Simulation summary

gas-phase reaction Zn(SiMe3)2 → Zn(SiMe3) + SiMe3
functional: r2SCAN-D4//PBE0-D3(BJ)
bond dissociation enthalpy at 298 K: 242.2 kJ mol⁻¹

gas-phase ligand-exchange reaction NbI5 + BH3 → NbHI4 + BH2I
functional: collision-limit rate theory on r2SCAN-D4//ωB97X-D3(BJ)
remark: not checked against measurements; no saddle was found, and the real rate may be far lower; one step's saddle wasn't found in DFT
upper bound on log10 k_HPL at 100 °C (k in cm³/molecule/s): -9.5
upper bound on log10 k_HPL at 200 °C (k in cm³/molecule/s): -9.4
upper bound on log10 k_HPL at 300 °C (k in cm³/molecule/s): -9.3
upper bound on log10 k_HPL at 400 °C (k in cm³/molecule/s): -9.2

single H adatom on bare rutile TiO2(110)
functional: transition-state theory on PBEsol
remark: the same calculation in r2SCAN+rVV10 missed its lab check on barriers; depends on the slab's thickness; the prefactor is assumed, and may be tenfold off
k_hop,2 per path, second-easiest direction (T = 25 °C): 4.1e-22 s⁻¹
k_hop,2 per path, second-easiest direction (T = 100 °C): 3.8e-15 s⁻¹
k_hop,2 per path, second-easiest direction (T = 250 °C): 3.6e-07 s⁻¹
k_hop,2 per path, second-easiest direction (T = 400 °C): 0.010 s⁻¹

reaction Me-amd* → CH3NC(CH3)NCH2* + H* on Rh(111), Me-amd: N,N'-dimethylacetamidinate
functional: RPBE//rev-vdW-DF2
remark: not checked against measurements
reaction energy for separately adsorbed reactants and products: -0.11 eV

CH2CHCH2(ads) → CH2CHCH(ads) + H(ads) on Si-terminated RhSi(011) (MnP type, axes b < a < c)
functional: rev-vdW-DF2
remark: not checked against measurements
reaction energy for separately adsorbed reactants and products: 0.12 eV

O_i in a-InGaZnO4, where, in charge state 0, a peroxide bond joins an O lying 1.94 Å from Zn and 2.19 Å from In to an O lying 2.16, 2.20 and 2.30 Å from three In atoms
functional: HSE06
remark: a learned potential made the glass; not checked against measurements, and a related check on crystals missed; a single hole may be bound too weakly; one site in one model
charge-state transition level (0/-) under the CBM: 0.44 eV
charge-state transition level (-/2-) under the CBM: 1.01 eV
charge-state transition level (0/-) referenced to the VBM: 2.14 eV
charge-state transition level (-/2-) referenced to the VBM: 1.57 eV

B4 zinc(II) oxide, Ag_Zn–Vac_O center, charge -1, atom: Zn with 3 O at 2.00 to 2.02 Å and 1 Ag at 2.55 Å, 1.8 Å from the defect
functional: r2SCAN
Zn Bader charge q (ground state): 1.00 e
Δq_Bader(Zn) relative to the pristine bulk: -0.27 e

Si(001)-(2×1) with no spectator adsorbates around the reaction site, reaction CH(CH3)2* → H* + C3H6(g) (β-hydride elimination; the group's β H atom goes to a surface Si atom that is two bonds from its site) at the two atoms of one dimer (Si-CH(CH3)2 and Si-H), periodic surface cell, 2.36 nm²
functional: transition-state theory on RPBE//r2SCAN+rVV10
remark: not checked against measurements; a state with two lone dangling bonds may have a lower, spin-polarized form
log10 of the rate coefficient for crossing the barrier, in s⁻¹, at 400 °C: 1.1
log10 of the rate coefficient for crossing the barrier, in s⁻¹, at 600 °C: 3.9
log10 of the rate coefficient for crossing the barrier, in s⁻¹, at 800 °C: 5.7
log10 of the rate coefficient for crossing the barrier, in s⁻¹, at 1000 °C: 6.9

amorphous Al2O3 with 7.2 OH/nm², reaction O-H* + SiH2Cl2 → O-SiH2Cl* + HCl, 1.11 nm² surface unit cell, gas-phase pressure of 10 Pa
functional: transition-state theory on HSE06-D3(BJ)//r2SCAN+rVV10
remark: not checked against measurements; one patch of a glass that a learned potential made; other bonds change too; the slab has a lower form
Arrhenius activation energy for desorption of the gaseous product at 250 °C: 0.40 eV
log10 of the rate coefficient for desorption of the gaseous product in s⁻¹ at 250 °C: 11.2

C vacancy with N in place of Si beside it near the interface of SiO2 on the polar faces of 4H-SiC, 3.8 Å deep in 4H-SiC, interface 1, Si-face (0001) 4H-SiC/SiO2
functional: r2SCAN
remark: one site in one model; the defect moves or rebonds away from this site; includes a wider rearrangement of the stack; the same calculation in HSE06 missed its lab check
position of the -1/-2 charge transition level relative to the valence-band maximum of 4H-SiC: 1.75 eV
position of the -2/-3 charge transition level relative to the valence-band maximum of 4H-SiC: 2.40 eV

molybdenite (molybdenum(IV) sulfide) (space group P6_3/mmc, No. 194), point defect Ta_i, at the chemical-potential limit giving the lowest formation energy, Δμ(Ta) = -0.97 eV (elemental reference)
functional: r2SCAN+rVV10 with HSE06 band edges
remark: a lower state may be missing; not checked against measurements
defect formation energy of the +3 charge state for EF at the valence band edge: 2.67 eV
defect formation energy of the +2 charge state for EF at the valence band edge: 2.92 eV
defect formation energy of the +1 charge state for EF at the valence band edge: 3.88 eV
defect formation energy at mid-gap: 4.40 eV

Ag at a Σ = 13 (431)[-111] symmetric tilt GB in face-centred cubic Cu, 0.98 nm² per solute atom
functional: RPBE
remark: only its sign in r2SCAN was checked against measurements
Rice-Wang strengthening energy per solute atom (positive = strengthening, negative = embrittling), solute in its most stable site on either fracture surface: -0.23 eV

amorphous In-Ga-Zn oxide (In:Ga:Zn = 5:1:3), Zn atom (bonded to 4 O at 1.97 to 2.02 Å), defect-free, quenched sample 3
functional: HSE06 on r2SCAN geometries
remark: such values missed their lab check; a learned potential made the glass; the sign means little, as η is near 1
⁶⁷Zn C_Q: -12.9 MHz

ditantalum carbide (space group P-3m1, No. 164), molybdenum diffusion by exchange with a vacancy, substitutional on the Ta site, paired with V_Ta
functional: r2SCAN
magnetic moment of Mo at the transition state: 0.0 μB
relaxation volume at the saddle point: -3.9 Å^3
nearest molybdenum-tantalum distance at the transition state: 2.70 Å
nearest molybdenum-carbon distance at the transition state: 2.89 Å

gas-phase reaction CH3C(CH2)NC(CH3)NCCH2 → CH3C(CH2)NCCH3 + CH2CN
functional: a collision-limit estimate on r2SCAN-D4//PBE0-D3(BJ) with Lindemann falloff
remark: not checked against measurements
log10(k_max / s⁻¹) at 300 °C in 100 Pa N2, with k_max an upper bound on the rate constant: -0.6

N dopant at the O site of amorphous In-Ga-O with cation ratio In:Ga = 1:5, at an O site with original bond lengths of 1.87 and 1.94 Å (Ga–O) and 2.16 Å (In–O)
functional: HSE06 (relaxed in HSE06)
remark: a learned potential made the glass; not checked against measurements, and a related check on crystals missed; one site in one model
charge-state transition level (0/-) under the CBM: 1.67 eV
charge-state transition level (0/-) referenced to the VBM: 1.50 eV

hexagonal La2O3 (space group P-3m1), Mn on La's site, net spin 3 μB at charge +1 and 4 μB at charge 0, in a metastable form at charge +1
functional: DD-r2SCAN
remark: one charge is never the lowest (negative U); may be a broken-symmetry spin state; the host itself traps this carrier about as well
charge-state transition level (+/0) referenced to the VBM: 1.18 eV
charge-state transition level (+/0) under the CBM: 4.86 eV

wurtzite AlN with Y on 25% of the cation sites, with the dopants filling whole columns along c, stress-free, Al36Y12N48 cell
functional: HSE06 on r2SCAN+rVV10 geometries
remark: this method missed its lab check
calculated energy gap (counting any defect levels): 4.24 eV

amorphous indium gallium zinc oxide with an atomic ratio of In:Ga:Zn = 1:1:4, Zn atom (neighbours O at 2.07, 2.10, 2.13 and 2.27 Å; H at 1.67 Å; nearest metal In at 2.80 Å; 1.67 Å from the defect) at an O vacancy holding one H (charge -1; as H on metal; the missing O was bonded to 1 In and 3 Zn; nearest metals Ga at 1.5 Å, In at 1.8 Å, Zn at 2.5 Å, Zn at 2.6 Å and Zn at 3.3 Å)
functional: LAK ΔSCF on r2SCAN geometries
remark: not checked against measurements; a learned potential made the glass; metals trap two of the electrons, and in HSE06 such forms are almost never as stable as charge +1; without the cell's charged background, about 0.2 eV higher per unit of positive charge
XPS chemical shift ΔEb of the Zn 2p level relative to its mean in the defect-free film: 0.38 eV

reaction Al(N(CH3)2)2(Me-amd)* → Al(N(CH3)2)(Me-amd)* + N(CH3)2* on Al-terminated θ-CuAl2(001), Me-amd: N,N'-dimethylacetamidinate
functional: rev-vdW-DF2
remark: this method puts whole depositions too far uphill
reaction energy for separately adsorbed reactants and products: 0.16 eV

a-In-Zn-O (cation ratio In:Zn = 1:1), Zn atom (bonded to 4 O; 3.53 Å from the defect) at an O vacancy (charge +2; the missing O was bonded to 1 In and 3 Zn; nearest metals Zn at 2.0 Å, Zn at 2.2 Å, Zn at 2.5 Å, In at 2.6 Å and Zn at 3.4 Å)
functional: HSE06 on r2SCAN geometries
remark: such values missed their lab check; a learned potential made the glass
⁶⁷Zn C_Q: 18.0 MHz

amorphous In-Ga-Zn oxide (In:Ga:Zn = 1:3:2), Zn atom (bonded to 4 O; 3.94 Å from the defect) at interstitial H (charge -1; as a hydroxyl; nearest metals Zn at 2.6 Å, In at 2.6 Å, In at 2.7 Å, Ga at 3.0 Å and Ga at 3.1 Å)
functional: r2SCAN
remark: not checked against measurements; a learned potential made the glass; metals trap two of the electrons, and in HSE06 such forms are almost never as stable as charge +1; without the cell's charged background, about 0.2 eV higher per unit of positive charge; with the core hole its sign may differ
initial-state Zn 1s core-level binding energy shift relative to the Zn average in the defect-free film: -0.07 eV
ΔEB(Zn 1s, initial state) with respect to the same site in the defect-free cell: 0.16 eV

HF2⁻ attack on SiH3-H in water leading to Si–H cleavage, 3 additional explicit H₂O, etchant at 1 mol L⁻¹, associative reaction path
functional: ωB97M-V/C-PCM//B3LYP-D4
remark: this method missed its lab check
G(reactant complex) − G(separated reactants) at 25 °C: 27.8 kJ mol⁻¹
G(TS1) − ΣG(isolated reactants) at 25 °C (Si–F bond formation and 2 H transfers): 70.1 kJ mol⁻¹
Gibbs free energy change for forming the intermediate adduct from the separated reactants at 25 °C: 59.6 kJ mol⁻¹
Gibbs energy change from the separated reactants to transition state 2 (Si–H bond scission accompanied by hydrogen transfer) at 25 °C: 71.1 kJ mol⁻¹
Gibbs energy ΔG of the post-reactive complex relative to the reactants at infinite separation (25 °C): -66.1 kJ mol⁻¹

amorphous Ta2O5 with 4.7 OH/nm², reaction O-H* + HfCl4 → O-HfCl3* + HCl at a full inhibitor layer of butanethiol (bound by BuSH + OH* → C4H9S* + H2O; 3.1 per nm²), 1.27 nm² surface unit cell, gas-phase pressure of 10 Pa
functional: transition-state theory on r2SCAN+rVV10
remark: not checked against measurements; an unconfirmed saddle; one patch of a glass that a learned potential made; the slab has a lower form; with estimated vibrations
Arrhenius activation energy for reaction from the adsorbed state (250 °C): 0.86 eV
log10 of the pre-exponential factor for the reaction from the adsorbed state in s⁻¹ at 250 °C: 13.1
log10 of the rate constant from the adsorbed state in s⁻¹ at 250 °C: 4.8
log10 of the probability of reaction per gas-surface collision at 250 °C: 0.0

bond-breaking attack by aqueous H2O2, whose O–O bond stays intact, on the Hf–O bond of the Hf-silicate model cluster HfF3–OSi(OH)3, with 3 extra explicit water molecules and 1 M etchant, route where the new group first attaches to the metal
functional: ωB97M-V/SMD//B3LYP-D4
remark: this method missed its lab check; the metal has fewer neighbors than in many solids, so may react far more easily than its film; the metal may hold too few waters; ωB97M-V's barriers on metals are below measured ones; forms with a further bridge, which can be much lower, were left out
gas-phase electronic component of the free-energy barrier at 25 °C: 15.8 kJ mol⁻¹
continuum solvation contribution to the Gibbs energy of activation at 25 °C: 38.1 kJ mol⁻¹
zero-point energy contribution to the Gibbs free energy of activation at 25 °C: 1.1 kJ mol⁻¹
thermal enthalpy contribution to ΔG‡ at 25 °C: -4.4 kJ mol⁻¹
entropy term (-TΔS) of the free energy barrier at 25 °C: 9.7 kJ mol⁻¹

amorphous Ga-Zn oxide (Ga:Zn = 2:1), Ga atom (bonded to 5 O; to 4 O without the defect; 3.83 Å from the defect) at an O vacancy holding one H (charge +1; as H on metal; the missing O was bonded to 2 Ga and 1 Zn; nearest metals Ga at 1.8 Å, Zn at 2.0 Å, Ga at 2.5 Å, Zn at 3.1 Å and Ga at 3.3 Å)
functional: LAK on r2SCAN geometries
remark: such values missed their lab check; a learned potential made the glass
nuclear quadrupole coupling constant C_Q of ⁷¹Ga: -13.4 MHz

elementary step Al(C2H5)2F* → Al(C2H5)F* + C2H5* on the (110) surface of IrAl
functional: non-spin-polarized r2SCAN+rVV10//rev-vdW-DF2 in VASP
remark: the same calculation in rev-vdW-DF2 missed its lab check; these minima needn't be the lowest
ΔE‡_fwd relative to the local minimum adjoining the TS on the reactant side: 0.107 eV
ETS − E(local minimum just after the TS): -0.015 eV

C2H5Br → CH3CHBr + H (gas phase), parent molecule: bromoethane
functional: PBE0-D3(BJ)//ωB97X-D3(BJ)
remark: not checked against measurements
BDE at 0 K: 3.99 eV

β-gallia (space group C2/m, No. 12), point defect Vac_O, +1 charge state, spin-1/2, at the O site with 3 Ga neighbors at an average distance of 1.91 Å, near-Cs symmetry
functional: r2SCAN on HSE06 geometries
remark: this charge is never the stable one
total spin population on the Ga atoms: 0.62 electrons
total spin population on the O atoms: 0.38 electrons

aqueous cleavage of the Si-H bond of Si(OSiH3)2(SiH3)-H (a cluster model of silicon's native oxide) by F⁻, 3 additional explicit H₂O, etchant at 1 mol L⁻¹, associative reaction path
functional: DLPNO-CCSD(T)/CBS//B3LYP-D4 plus ωB97M-V/SMD solvation
remark: this method missed its lab check
overall free-energy barrier ΔG‡ (25 °C, largest climb from the reactants or any earlier minimum): 83.2 kJ mol⁻¹
common logarithm of the transition-state theory (TST) rate per bond per second in 1 molar etchant at 25 °C: -1.8

Si3H8* → SiH3SiHSiH3* + H* on the Si-terminated C54-TiSi2(111) surface
functional: r2SCAN+rVV10//rev-vdW-DF2
remark: not checked against measurements
reaction energy for separately adsorbed reactants and products: -0.34 eV

NH2/NH3-terminated AlN(0001), with NH2 on 3/4 and NH3 on 1/4 of the topmost Al atoms, reaction N-H* + HfCpCl3 → N-Hf(C5H5)Cl2* + HCl (HfCpCl3 = trichloro(cyclopentadienyl)hafnium), 1.00 nm² surface unit cell, gas-phase pressure of 10 Pa
functional: transition-state theory on optB88-vdW//r2SCAN+rVV10
remark: r2SCAN+rVV10 missed its lab check on sticking probabilities; the adsorbed by-product has given its proton to another atom; the polar slab has an unscreened field
log10 of the reverse rate constant in s⁻¹ at 250 °C: 9.4